Calculated properties

crystal & symmetry & system & method & remark & result & experimental value \\
\hline
Mo3ReS6Te2 & Pmm2 & neutral Te-on-S antisite defect (Te_S) (site 3 of 3), 24-atom cell, from the pure elements & r²SCAN+D3(BJ) & - & defect formation energy 1.17 eV & - \\
Sr3Ni3Ga4 & R3m & (11-20) surface, 15.4 Å film & r2SCAN & - & surface energy per unit area 1.06 J m⁻² & - \\
Ti$_3$InN & Cmmm & - & r²SCAN+SOC & - & electronic density of states near the Fermi level (within about 0.4 eV) 0.633 states/eV per atom & - \\
VWMoRu & F$\bar{4}$3m & neutral vacancy on the W sublattice, 32-atom cell, from the pure elements & mBEEF & doubtful: it includes the strain energy of another functional's geometry & defect formation energy 1.71 eV & - \\
AgGe$_2$As$_3$(010) surface & Cc & 12.2 Å film & vdW-DF-cx & doubtful: it includes the strain energy of another functional's geometry & surface energy per unit area 0.70 J m⁻² & - \\
Zr$_2$TiAu(110) surface & P4/mmm & 4.4 Å film & HSE06 & - & electronic density of states near the Fermi level (within about 0.2 eV) 0.949 states/eV per atom & - \\
Heusler ZrNi$_2$Ga(110) surface & Fm$\bar{3}$m & 8.5 Å film & LDA (VWN) & doubtful: it includes the strain energy of another functional's geometry & surface energy per unit area 1.91 J m⁻² & - \\
SnBiSbTe4 & - & neutral Sn-on-Sb antisite in a sheet, 28-atom cell & BLYP & doubtful & total spin moment per cell 0.000 μB; maximum local spin moment 0.000 μB & - \\
V$_4$AgTe$_8$(001) surface & F$\bar{4}$3m & 16.3 Å film & LDA & - & theoretical VBM–CBM gap 0.00 eV & - \\
LaIn$_3$Bi$_2$(001) surface & C2/c & 13.8 Å film & optPBE-vdW & doubtful & electronic density of states near the Fermi level (within about 0.2 eV) 0.434 states/eV per atom & - \\
double perovskite MgLa$_2$GeO$_6$ & - & - & HSEsol & - & theoretical largest eigenvalue gap in the neighborhood of the Fermi level 6.016 eV; theoretical E$_{LUMO}$ − E$_{HOMO}$ 6.016 eV & - \\
ordered Ag$_2$S$_{0.5}$Se$_{0.5}$ & P4mm & Pb atom occupying an Ag lattice site, 1 in 16 & r2SCAN & doubtful: the moment doesn't fit the electron count, so bands are partly filled on this k-mesh & total spin moment per cell 0.778 μB; maximum local spin moment 0.159 μB & - \\
TaPtTe$_5$ & P2$_1$/m & neutral vacancy on the Ta sublattice, 28-atom cell, from the pure elements & BEEF-vdW & doubtful: it includes the strain energy of another functional's geometry & defect formation energy 2.88 eV & - \\
Ti5Ge3 & P63/mcm & - & TM & - & electronic density of states near the Fermi level (within about 0.4 eV) 0.728 states/eV per atom & - \\
Cu$_6$Pd$_2$Sn$_3$ & C2/m & - & r²SCAN+rVV10 & - & mean atomic volume 14.6 Å3/atom & - \\
BiBr3 & R-3 & - & PBEsol+D3 & doubtful: it includes the strain energy of another functional's geometry & ΔH$_f$ -0.98 eV per atom & BiBr3 (P21/c): formation enthalpy = -276 kJ/mol (298 K) \\
Y$_3$InO & P6$_3$/mmc & neutral H at an interstitial site, 30-atom cell & LDA & - & electronic density of states near the Fermi level (within about 0.4 eV) 0.755 states/eV per atom & - \\
double perovskite La$_2$ZnPtO$_6$ & - & - & vdW-DF & - & harmonic mean of the directional hole effective masses 1.936 m_0 & - \\
Ta4WMn5 & P4/mmm & (101) surface, 11.8 Å film & HSE12 & doubtful: it includes the strain energy of another functional's geometry & surface energy per unit area 4.10 J m⁻² & - \\
CuZn$_3$Ga(010) surface & Cmcm & 11.5 Å film & vdW-DF-C09 & doubtful & electronic density of states near the Fermi level (within about 0.2 eV) 0.318 states/eV per atom & - \\
Fe$_5$WSi$_4$(110) surface & P4/mmm & 7.7 Å film & HSE06 & - & electronic density of states near the Fermi level (within about 0.2 eV) 0.296 states/eV per atom & - \\
Co$_2$FeAl & Fm$\bar{3}$m & Ga atom occupying an Al lattice site, 1 in 8 & r²SCAN+rVV10 & - & substitution energy E$_{sub}$ 0.50 eV & - \\
ilmenite cadmium metastannate & R$\bar{3}$ & Be atom occupying a Sn lattice site, 1 in 8 & PBEsol0 & doubtful & theoretical largest eigenvalue gap in the neighborhood of the Fermi level 1.717 eV & undoped CdSnO3 (ilmenite, R-3): band gap = 3.07 eV \\
Mg$_2$Hf$_2$Pt$_3$ & R3m & Ag atom occupying a Mg lattice site (13-fold site), 1 in 8 & PET-MAD-S 1.6 (machine-learned potential) & - & substitution energy E$_{sub}$ 1.17 eV & - \\